At the r2SCAN level, Co3Ge2SeS (R3m) (remark: doubtful: it includes the strain energy of another functional's geometry) shows an enthalpy of mixing ΔH_mix from the R-3m end members Co3Ge2Se2 and Co3Ge2S2 of 7.332 meV atom⁻¹.